monoclinic ZrO2 in P21/c, Al on Zr's site next to Cl on O's site, charge -1, spin 1/2, on the O site with 3 Zr at a mean 2.09 Å, about C1 symmetry, nucleus: Zr with 7 O at 2.03 to 2.33 Å, 3.96 Å from the atom with the most spin by r2SCAN on HSE06 geometries (remark: hardly checked against measurements for such a metal; the orbital term is left out, and may be large; the isotropic part lacks core polarization; in a test radical the isotropic part was over 25% off the all-electron value) → ⁹¹Zr dipolar hyperfine term T (A∥ = a_iso + 2T) 0.92 MHz
amorphous GeO₂ network, one N2 molecule, guest in the most stable position of one cell, its centre 2.77 Å from the nearest atom of the empty glass, nearest guest–host pair N–O at 2.85 Å by rev-vdW-DF2 on r2SCAN+rVV10 geometries (remark: not checked against measurements; a learned potential made the glass) → incorporation energy E_inc (free-gas reference, negative means bound) -0.23 eV
quartz (silicon dioxide) in #154, Si vacancy adjacent to S substituting for O, charge +1, spin 1/2, about C1 symmetry, nucleus: O with 2 Si at 1.61 to 1.62 Å, 3.5 Å from the atom with the most spin by r2SCAN on HSE06 geometries (remark: this charge is never the stable one) → quadrupolar coupling constant χ of oxygen-17 -5.20 MHz, spin density integrated over the atom's Voronoi cell 0.013 electrons
bare α-Al2O3(1-102), Si atom (in C3H9Si; bonded to 3 C, and to O of the surface) of reacted SiMe3Cl (split into C3H9Si (on O) and Cl (on Al)), coverage 0.82 per nm² by r2SCAN+rVV10 (remark: other products may be lower) → d_min(Si–C) 1.85 angstrom, largest bonded Si–C distance 1.87 angstrom, Si–O bond length to the surface 1.70 angstrom, perpendicular height above the outermost heavy atom of the adsorbate-free substrate 1.9 angstrom
clean Re(0001), reaction H2 → H* + H* (dissociative adsorption), slab model with a 1.05 nm² lateral cell by rev-vdW-DF2//r2SCAN+rVV10 (remark: not checked against measurements) → adsorption energy before reaction (negative if bound) -0.41 eV, reaction energy relative to the separated reactants -1.41 eV
amorphous multicomponent oxide with In, Ga and Zn cations in a mole ratio of 2:3:1, O atom (neighbours Ga at 1.83 Å (which has 3 O), Ga at 1.88 Å (4 O), In at 2.47 Å (6 O); 3.23 Å from the defect) at an O vacancy (charge +1; the missing O was bonded to 1 In and 2 Ga; nearest metals Ga at 1.8 Å, In at 2.0 Å, Ga at 2.2 Å, Zn at 3.0 Å and In at 3.2 Å) by LAK on r2SCAN geometries (remark: not checked against measurements; a learned potential made the glass; this form is never the stable one in HSE06) → ¹⁷O isotropic hfcc -49.4 MHz, smallest-magnitude principal value of the ¹⁷O hyperfine tensor -39.1 MHz, ¹⁷O HFC tensor principal value of intermediate magnitude -39.6 MHz, ¹⁷O HFC tensor principal value of greatest magnitude -69.6 MHz
monoclinic hafnia, N interstitial defect adjacent to Ta substituting for Hf, lowest-energy configuration for each charge state by DFT-r2SCAN (remark: the pair may not be bound; the supercell may bias an open shell's anisotropy; not checked against measurements) → lowest diagonal component of the elastic dipole tensor in its principal axes, for charge state +3 and a Fermi level at the valence band edge (positive if it swells the crystal) -3.3 eV, second-largest principal value of the elastic dipole tensor P_ij at q = +3 with the Fermi level at the valence band edge (positive sign for expansion) 4.7 eV, largest principal value of the elastic dipole tensor in charge state +3 with the Fermi level at the VBM (positive for lattice expansion) 8.8 eV
beta-gallium(III) oxide in #12, N substituting for O adjacent to Li substituting for Ga, charge +1, at a 3-fold site of O and a 4-fold site of Ga, C1 symmetry, local vibrational mode: the only one, mainly a stretch of O-N by HSE06 at r2SCAN's lattice (remark: its lab check passed, but had no case like this) → harmonic vibrational frequency 1425 cm^-1
protonolysis reaction RuCl₂(CO)₃(g) + CH₃OH(g) → Ru(CH₃O)Cl(CO)₃(g) + HCl(g) by transition-state theory with Eckart tunneling on ωB97M-V//ωB97X-D3(BJ) (ωB97X-V for some structures) (remark: this method missed its lab check on rates; the pair may be trapped as a complex) → log10(k_∞/cm³ molecule⁻¹ s⁻¹) at 100 °C -18.4, log10(k_∞/cm³ molecule⁻¹ s⁻¹) at 200 °C -17.0, log10(k_∞/cm³ molecule⁻¹ s⁻¹) at 300 °C -16.3, log10(k_∞/cm³ molecule⁻¹ s⁻¹) at 400 °C -15.9
S in place of one Ti atom 4.2 Å below the Si-terminated C49-TiSi2(021) surface, axes a < c < b, S relaxes off the site by rev-vdW-DF2 (remark: this method missed its lab check on pure metals; the real surface would probably be partly covered by its own adatoms; reference state: metastable, as a structure with a displaced host atom lies lower) → impurity segregation energy, E(this site) − E(same site type 4.5 Å deep) 0.44 eV
gaseous Hf(OH)2, name: dihydroxohafnium by binary-encounter-Bethe (BEB) theory on G0W0 levels//ωB97X-D3(BJ) (remark: not checked against measurements) → total cross section for ionization by electron impact at 8 eV 0.621 Å², total cross section for ionization by electron impact at 10 eV 1.56 Å², total cross section for ionization by electron impact at 12 eV 2.30 Å², total cross section for ionization by electron impact at 15 eV 3.70 Å², total cross section for ionization by electron impact at 20 eV 5.66 Å², total cross section for ionization by electron impact at 30 eV 7.95 Å²
reaction NbCl₅(g) + Si₂Cl₆(g) → Nb(SiCl₃)Cl₄(g) + SiCl₄(g) by ωB97X-D3(BJ) → entropy of the singlet transition state relative to the separated reactants at 298 K and 1 bar -196.0 J/(mol K), zero-point vibrational energy contribution to the enthalpy of activation from separated reactants along the singlet path 2.3 kJ/mol
monoclinic Al₇BN₈ in #8, Ti interstitial defect, alloy with an ordered atomic arrangement by r2SCAN with HSE06 band edges (remark: a lower state may be missing; less sure for a partly filled d or f shell; a charge may not be stable; the host's gap may be too narrow) → (0/-) level relative to the valence band maximum 3.70 eV, (0/-) level's depth below the conduction band minimum 1.39 eV, (-/2-) level relative to the valence band maximum 3.75 eV, (-/2-) level's depth below the conduction band minimum 1.33 eV
initially adsorbate-free NiAl(110) slab with Cl added at an areal density of 4.3 nm⁻², recoil ejection of Cl from the surface, kick along the outward normal to the Cl atom, which has 1 Cl-Ni and 1 Cl-Al bonds to the surface and is outermost, 0.92 nm² cell at 0 K, one trajectory after a recoil of 4.006 eV by r2SCAN molecular dynamics → normal translational energy E_n of Cl at time 13.01 fs 3.30 eV, normal translational energy E_n of Cl at time 24.18 fs 2.54 eV, normal translational energy E_n of Cl at time 39.81 fs 1.77 eV, normal translational energy E_n of Cl at time 55.18 fs 1.30 eV, normal translational energy E_n of Cl at time 76.79 fs 0.93 eV, normal translational energy E_n of Cl at time 100.16 fs 0.78 eV
the reaction N2H4* → 2 NH2* on Ru(0001) precovered with 1.3 cod per nm², 1.59 nm² cell, cod: 1,5-cyclooctadiene by r2SCAN+rVV10//rev-vdW-DF2 (remark: the same calculation in rev-vdW-DF2 missed its lab check on clean surfaces' barriers; any barrier to entering the layer is left out) → saddle-point energy with respect to the gaseous reactant -1.09 eV
an adatom of Zr on free-standing monolayer h-BN by r2SCAN+rVV10 + spin-orbit coupling (remark: such values missed their lab check) → (2+/+) level relative to the valence band maximum -1.63 eV, vacuum-referenced (+2/+1) charge transition level -7.67 eV, (+/0) level relative to the valence band maximum 1.92 eV, vacuum-referenced (+1/0) charge transition level -4.12 eV
wurtzite GaN in P63mc, Zn on Ga's site next to a vacancy of N, net spin 0 μB at charge +2 and 1 μB at charge +1 by DD-r2SCAN + one-dimensional multiphonon theory with HSE06 coupling (remark: one charge is never the lowest (negative U); such values missed their lab check badly, and real capture can be far faster) → direct multiphonon hole capture cross-section at 300 K, charge state +1 2.7e-18 cm²
hexagonal lanthana, Sr substituting for La adjacent to Al substituting for La, charge 0, spin 1/2, about C1 symmetry, nucleus: La with 7 O at 2.36 to 2.78 Å, 2.71 Å from the atom with the most spin by DD-PBE0 on HSE06 geometries (remark: a lower, rearranged state exists; the isotropic part lacks core polarization) → isotropic hyperfine constant a_iso of ¹³⁹La -12.6 MHz, anisotropic HF constant b of ¹³⁹La (defined by A∥ = a + 2b) -1.50 MHz
β-Si₃N₄(0001) surface with 6.0 NH₂/nm² and 6.0 NH/nm², reaction N-H* + Cu(dmap)2 → N-Cu(dmap)* + Hdmap (first ligand exchange; dmap = 1-dimethylamino-2-propoxo), slab model with a 1.50 nm² lateral cell by HSE06-D3(BJ)//r2SCAN+rVV10 (remark: not checked against measurements) → adsorption energy before reaction (negative if bound) -0.97 eV, ΔE_rxn from the separated reactants to the separated products 0.45 eV, E(separated products, best site found) − E(separated reactants) -0.21 eV, energy of the adsorbed products relative to the separated reactants, before desorption -0.13 eV, energy needed to release the adsorbed product into the gas phase 0.58 eV
aqueous conversion of [TiCl3(OH)(H2O)2]⁻ (octahedral, doublet) to [TiCl3(OH)(H2O)]⁻ (trigonal bipyramidal, doublet), balancing H2O in the liquid state by PBE0-D3(BJ)/SMD//B3LYP-D4 with no outer waters (remark: not checked against measurements) → change in standard Gibbs free energy at 25 °C 5.9 kJ/mol
clean Pt(111), ordered monolayer of the thiol C6H5F9S (R-SH → RS* + ½ H2, R = 1H,1H,2H,2H-perfluorohexyl), packing density 2.5 molecules/nm², 1 per supercell by rev-vdW-DF2 (remark: this kind of calculation missed its lab check) → d_SAM (top uncoated-surface atom to top adsorbate atom, excl. H) 7.0 angstrom
zinc-blende ZnSe, Al substituting for Zn, defect charge +1, carrier-phonon scattering not included by r2SCAN + T-matrix and Boltzmann transport (remark: this method missed its lab check on dopants that give free carriers; the defect's scattering is probably a little low) → concentration of defects at which the phonon thermal conductivity at 300 K falls by 10% 7.4e+19 per cm³
amorphous In-Zn mixed oxide with a molar In-to-Zn ratio of 1:2, O atom (bonded to 1 In and 2 Zn; 3.94 Å from the defect) at an O vacancy (charge 0; the missing O was bonded to 2 In and 2 Zn; nearest metals Zn at 1.7 Å, In at 2.1 Å, In at 2.1 Å, Zn at 2.7 Å and Zn at 3.3 Å) by DFT-r2SCAN (remark: such values missed their lab check; a learned potential made the glass; it may ionize in a larger cell) → NQCC C_Q for ¹⁷O 4.63 MHz, electric field gradient asymmetry parameter 0.16
otherwise hydrogen-terminated Si(110) surface, reaction BH3(g) → BH2* + H* (dissociative adsorption) at two top atoms that face each other across a trough (bare Si and bare Si), slab model with a 1.25 nm² lateral cell by RPBE//r2SCAN+rVV10 (remark: not checked against measurements) → reaction energy relative to the separated reactants -1.80 eV
cubic diamond (carbon), B at a substitutional site adjacent to Al at a substitutional site, charge +1, spin 1/2, about Cs symmetry, nucleus: C with 4 C at 1.50 to 1.55 Å, 1.5 Å from the atom with the most spin by DFT-HSE06 (remark: probably depends on the cell's size) → isotropic HFCC for ¹³C -8.73 MHz, ¹³C anisotropic hyperfine parameter b (A∥ = a + 2b) 2.52 MHz, spin density integrated over the atom's Voronoi cell 0.010 electrons, s-projected spin magnetization within the atom's PAW sphere -0.001 electrons, p-projected spin magnetization within the atom's PAW sphere 0.006 electrons
4H-SiC in P63mc, Ir on C's site, 4H polytype, quasi-cubic (k) C site, charge -1, Ir relaxed off the site, no free-carrier scattering, 1e20 defects/cm³ by PBEsol (partly with r2SCAN force constants) + T-matrix and Boltzmann transport (remark: the same calculation in r2SCAN missed its lab check on dopants that give free carriers; from a small supercell, whose images affect the defect strongly) → average phonon-defect scattering rate at 2 THz due to the mass difference only 5.9 ns⁻¹, average phonon-defect scattering rate at 3 THz due to the mass difference only 92 ns⁻¹, average phonon-defect scattering rate at 4 THz due to the mass difference only 810 ns⁻¹, average phonon-defect scattering rate at 6 THz due to the mass difference only 110 ns⁻¹, average phonon-defect scattering rate at 8 THz due to the mass difference only 59 ns⁻¹, average phonon-defect scattering rate at 12 THz due to the mass difference only 87 ns⁻¹
(111)-oriented TiN with O on every N site of the next growth layer and H attached to one of every three such O atoms, N atom (in C12H35HfN4; bonded to H, 2 C and Hf; donating an H bond to O; one of 3 alike) of reacted Hf(NEtMe)4 (turned into C12H35HfN4 (with H3 from the slab, on O)), θ = 0.62 nm⁻² by r2SCAN ΔSCF on r2SCAN+rVV10 geometries (remark: its lab check passed, but had no case like this; an idealized termination; other products may be lower) → initial-state component of the N 1s binding energy shift with respect to the substrate line 1.89 eV
single interstitial Cr atom in a-Si₃N₄, in charge state +1, E_F = (E_VBM + E_CBM)/2, averaged over the most favourable site per cell by DD-PBE0 on r2SCAN geometries (remark: not checked against measurements; a learned potential made the glass; the guest binds to a flaw of the glass in some cells; the glass settled further in some cells) → insertion energy relative to an isolated Cr atom -2.19 eV
wet-etch step in which HF in water breaks the Si-O bond of the SiO₂ cluster model Si(OH)F₂-OSiH₃, microsolvated with 1 extra H2O, 1 mol·L⁻¹ etchant, associative (via adduct) by DLPNO-CCSD(T)/CBS//B3LYP-D4 plus ωB97M-V/SMD solvation (remark: this method missed its lab check) → Gibbs energy of activation at 25 °C taken as the largest increase from the reactants or any preceding minimum 58.9 kJ/mol, log10 of the reaction rate per bond in 1/s from the Eyring equation at 25 °C with 1 M etchant 2.5
amorphous GeS2, one Kr atom, at one cell's bottleneck, centred 1.85 Å from the nearest atom of the undisturbed glass, closest contact Kr to S 3.29 Å by r2SCAN+rVV10 (remark: not checked against measurements; a learned potential made the glass) → E_a for permeation (highest transition state on the easiest route through the glass vs. the free gas) 0.67 eV, migration barrier from the lowest-energy site to the highest saddle point on the most favorable path through the glass 0.74 eV, ZPE correction to the permeation barrier 0.01 eV
clean Al(111), band of the antisymmetric Ru-C stretch of C bonded to O and Ru (mixed with the skeletal bend at C bonded to three C and Ru; 2 modes per cell) at the reacting site after the step Ru(dmbd)(CO)3 → Ru(dmbd)(CO)2* + CO* (dmbd = 2,3-dimethylbutadiene), computational cell 1.1 nm² in area by rev-vdW-DF2 (remark: the product may have lower forms) → average bond length for the stretching mode 1.899 angstrom
gaseous Nb(NtBu)H2, name: (tert-butylimido)dihydridoniobium by binary-encounter-Bethe (BEB) theory on G0W0 levels//ωB97X-D3(BJ) (remark: not checked against measurements) → total cross section for ionization by electron impact at 8 eV 0.0893 Å², total cross section for ionization by electron impact at 10 eV 0.440 Å², total cross section for ionization by electron impact at 12 eV 1.63 Å², total cross section for ionization by electron impact at 15 eV 4.31 Å², total cross section for ionization by electron impact at 20 eV 9.19 Å², total cross section for ionization by electron impact at 30 eV 15.5 Å²